Mn₂ZnN (C2/m, #12)
functional: DFT (r2SCAN)
C11: 229 GPa
C12: 40.3 GPa
C13: 39.6 GPa
C22: 224 GPa
C23: 44.8 GPa
C33: 222 GPa

Y₆PtI₁₀ (P1̄, #2)
functional: r2SCAN+rVV10
C11: 45.1 GPa
C12: 10.1 GPa
C13: 9.9 GPa
C22: 49.8 GPa
C23: 10.9 GPa
C33: 43.8 GPa